surface reaction CH3C(C)C(C)CH2_ads → CH2C(C)C(C)CH2_ads + H_ads on single-crystal Ru(10-15) by RPBE//rev-vdW-DF2 -> activation energy from the adsorbed reactant 1.03 eV
ring-opening reaction of cyclo[CCH(O)CCHCHCH]* to adsorbed CCHCHCHCCHO over Mo(111) by r2SCAN+rVV10//rev-vdW-DF2 (remark: the same calculation in rev-vdW-DF2 missed its lab check) -> activation energy from the adsorbed reactant 0.93 eV